Simulation summary

Crystal	Case	Theory	Remark	¹⁷O C_Q [MHz]	ηQ
a-InGaZnO₄ (cooling rate 270 K/ps)	O atom (bonded to 1 In and 2 Ga; 3.75 Å from the defect) at an O vacancy holding one H (charge -1; as H on metal; the missing O was bonded to 2 In and 1 Ga; nearest metals Ga at 1.6 Å, In at 2.1 Å, In at 2.7 Å, Ga at 3.5 Å and Ga at 3.6 Å)	r2SCAN	such values missed their lab check; a learned potential made the glass; it may ionize in a larger cell; metals trap two of the electrons, and in HSE06 such forms are almost never as stable as charge +1	4.48	0.13